A Mo atom (in a molecule with no bond to the surface; bonded to 4 N) of intact adsorbed Mo(NtBu)2(NMe2)2 on β-Si3N4(0001) surface with 6.0 NH2 and 6.0 NH groups per nm² (coverage 0.67 per nm²) was studied in r2SCAN+rVV10, where its length of the shortest molybdenum–nitrogen bond equals 1.75 angstrom, its longest Mo–N bond length equals 1.98 angstrom and its Δz above the uppermost heavy atom of the adsorbate-free surface equals 3.8 angstrom.